Computed values

| compound | space group | functional | result |
|---|---|---|---|
| RbSn3As3 | Pnma | HSEsol | calculated band gap Eg 1.09 eV |
| CuPt2S4 | P2/m | r2SCAN | magnetic moment per atom 0.00 μ_B/atom |
| trigonal Al6Ni5 | P-3m1 | r2SCAN | average energy of a set of vacancies 0.74 eV |
| trigonal GaGeTe (0001) | P-3m1 | HSE06, as a correction to r2SCAN+rVV10 | HSE06 depth of the valence band maximum below the vacuum level 4.85 eV; E_vac − E_CBM (HSE06, most stable face) 3.62 eV |